## Ba4 Ni1 O12 Re2 (#160)
PBE+U results
heat of formation: -2.63 eV atom⁻¹

## I1 Sb1 W1 (#187), P = 1.5 GPa
rev-vdW-DF2 results
average DOS within approximately ±0.2 eV of the Fermi level: 0.904 states/eV per atom

## As2 In3 Sb1 (#156)
DFT (PBE) results
heat of formation: -0.20 eV atom⁻¹

## N8 V1 W7 (#156)
DFT (PBEsol) results
volume per atom: 9.8 Å^3/atom